DFT results

## low-density a-InGaZnO₄ (ρ = 5.24 g/cm³), Zn atom (bonded to 4 O; to 5 O without the defect; 2.60 Å from the defect) at interstitial H (charge -1; as a hydroxyl; nearest metals In at 2.6 Å, Zn at 2.6 Å, Ga at 3.0 Å, Ga at 3.0 Å and Ga at 3.1 Å)
r2SCAN meta-GGA results
remark: such values missed their lab check; a learned potential made the glass; metals trap two of the electrons, and in HSE06 such forms are almost never as stable as charge +1
nuclear quadrupole coupling constant C_Q of ⁶⁷Zn: 11.0 MHz
asymmetry η_Q of the quadrupole coupling tensor: 0.57